Calculated properties

compound  symmetry  system  method  remark  result  measured
Cr4AuGaC2  P-6m2  B substituting for C, 1 in 8  DFT (r2SCAN)  doubtful  a-axis lattice constant 2.914 Å; cell parameter along the c axis 12.84 Å; average of the 6 shortest interatomic distances from the doping site 2.020 Å; change in average atomic volume 4.302 %  -
trigonal BaVAsO₆  P312  (11-20) face, 5.0-Å-thick slab  HISS  -  calculated lowest direct band-gap energy E_dir 5.595 eV  -
tetragonal Al₂SbBi  I-42d  (110) face, 13.3-Å-thick slab  hybrid DFT (HSE06)  -  average nearest-neighbor distance 2.682 Å; vertical distance between the film's topmost and bottommost nuclei 11.71 Å; shortest nearest-neighbor distance 2.649 Å  -
hcp aluminum  P6₃/mmc  (10-11) face, 19.6-Å-thick slab  TASK  -  work function Φ 3.97 eV  Al (phase not stated): work function 4.28 eV (polycrystal or average over low-index faces)
orthorhombic V₃WRu₂  Cmmm  (010) face, 19.1-Å-thick slab  DFT (PBEsol)  -  surface energy σ 3.17 J m⁻²  -
monoclinic ZrTiNbN₃  C2/c  (010) face, 9.3-Å-thick slab  hybrid DFT (HSE06)  -  work function Φ 2.75 eV  -
tetragonal NiSi₂ (nickel disilicide)  I4/mmm  nickel-site manganese (Mn_Ni), -0.75% biaxial strain in the (001) plane, 1/8 doping  SevenNet-0 (machine-learned potential)  -  substitution energy -0.04 eV  -
Ti4TaNb3C8  C2/m  neutral Nb-on-Ti antisite (site 2 of 2), 48-atom cell, from the pure elements  DFT (PBEsol)  -  defect formation enthalpy ΔH_f 0.68 eV  -
monoclinic Ba₂SrReO₆  C2/m  -  r²SCAN+D3(BJ)  -  DOS near E_F (about ±0.2 eV) 0.557 states/eV per atom  -
Ca₂Au₆Sb  -  (10-10)-oriented film, about 11 Å thick, orientation given in the ordered crystal's axes, with copper in place of the outermost gold  DFT (PBEsol)  -  average nearest-neighbor distance 2.664 Å; out-of-plane distance between the outermost atoms 8.406 Å; nearest-neighbor distance between a substituted site and the rest of the film 2.514 Å  -
monoclinic BaPd₂SnSb  P2₁/m  (010) face, 7.0-Å-thick slab  r²SCAN+SOC  doubtful: it includes the strain energy of another functional's geometry  surface energy σ 0.78 J m⁻²  -
Cs2TlTiCl6  Fm-3m  Zr substituting for Ti, 1 in 4  DFT (PBEsol)  -  total spin moment m_s of the cell 4 Bohr magnetons; largest on-site spin moment 1.016 Bohr magnetons  -
trigonal VCo₂NiSi₅  P3m1  (11-20) face, 5.6-Å-thick slab  DFT (PBEsol)  doubtful: the cells may differ in a second way, such as a distortion that only some of them made, so their differences needn't come from the stated change  work function Φ 4.84 eV  -
monoclinic Co₂V₂O₇ (cobalt pyrovanadate)  C2/m  (010) face, 8.5-Å-thick slab  MACE-MPA-0 (machine-learned potential)  -  surface energy σ 0.59 J m⁻²  -
ZrTa5Nb4  P4/mmm  -  DFT (PBEsol)  -  DOS near E_F (about ±0.2 eV) 1.419 states/eV per atom  -
tetragonal V₄SiSb₂  I4/mcm  (101) face, 8.4-Å-thick slab  DFT (r2SCAN)  -  average nearest-neighbor distance 2.470 Å; vertical distance between the film's topmost and bottommost nuclei 7.469 Å; shortest nearest-neighbor distance 2.361 Å  -
monoclinic GeS₂O₈  C2/m  neutral lithium interstitial (Liᵢ), 33-site supercell, all Δμ = 0 relative to the elemental phases  DFT (LDA)  doubtful: it includes the strain energy of another functional's geometry  defect formation enthalpy ΔH_f -2.78 eV  -
trigonal Al₂Se₃ (aluminum selenide)  P3m1  nanosheet, 2 ML  rVV10  doubtful  ionization potential (IP) 6.53 eV  -
hexagonal ScNbC₂  P6₃/mmc  -  r²SCAN+rVV10  doubtful: it includes the strain energy of another functional's geometry  E_form -0.71 eV per atom  -
rhombohedral Mg₂Co₃Ga  R-3m  cobalt-site iron (Fe_Co), substituted fraction x = 1/12  DFT (PBEsol)  -  DOS near E_F (about ±0.4 eV) 0.852 states/eV per atom; near-E_F spin polarization -51.27 %; total spin moment m_s of the cell 15.01 Bohr magnetons; largest on-site spin moment 2.188 Bohr magnetons  -
MnAu3  Fmmm  neutral Au vacancy (site 2 of 3), 32-atom cell  DFT (PBEsol)  -  average outward displacement of the defect's nearest neighbors -0.058 Å; max. displacement of host atoms 0.083 Å  -
rhombohedral BaSrRhGe  R3m  (11-20) face, 6.5-Å-thick slab  HSEsol+SOC  -  calculated band gap 0.00 eV  -
hexagonal MnCoGe  P-62m  (10-10) face, 5.3-Å-thick slab  hybrid DFT (HSE06)  -  net magnetic moment μ 1.69 μB/atom  -
tetragonal MgCu₂O₄  I4₁/amd  neutral fluorine interstitial (Fᵢ), supercell size: 28 atoms  hybrid DFT (HSE06)  -  calculated largest energy gap near the Fermi level 1.756 eV; calculated gap between the highest occupied and lowest unoccupied levels 1.756 eV; total spin moment m_s of the cell 1 Bohr magnetons; largest on-site spin moment 0.672 Bohr magnetons  -
tetragonal LaAgO  P4/nmm  (100) face, 10.0-Å-thick slab  HISS+SOC  -  calculated band gap 0.16 eV  -
orthorhombic ZnB₄O₇ (zinc tetraborate)  Cmcm  boron-site germanium (Ge_B) (site 1 of 2), substituted fraction x = 1/16  DFT (r2SCAN)  -  total spin moment m_s of the cell 1 Bohr magnetons; largest on-site spin moment 0.371 Bohr magnetons  -
monoclinic Sr₂Ru₃O₈  C2/m  (110) face, 5.4-Å-thick slab  DFT (r2SCAN)  -  ionization potential (IP) 3.64 eV  -
triclinic Cd₃Zn₃S₅Se  P1  zinc-site lithium (Li_Zn) (site 1 of 3), substituted fraction x = 1/6  PET-OMat-S (machine-learned potential)  -  substitution energy -0.29 eV  -
Hf2NbAl  P4/mmm  neutral Nb-on-Al antisite, 32-atom cell, from the pure elements  DFT (r2SCAN)  -  defect formation enthalpy ΔH_f 1.66 eV  -
orthorhombic ZrCuGa  Pnma  (100) face, 12.9-Å-thick slab  DFT (LDA)  doubtful: it includes the strain energy of another functional's geometry  surface energy σ 2.28 J m⁻²  -
rhombohedral As₂SSe₂  R-3m  nanosheet, 3 ML  rev-vdW-DF2  -  electron affinity χ 4.86 eV  -
Pb2CdSeTe2  Imm2  -  PET-OMat-S (machine-learned potential)  without LO-TO splitting  highest optical phonon frequency at Γ 113 cm⁻¹  -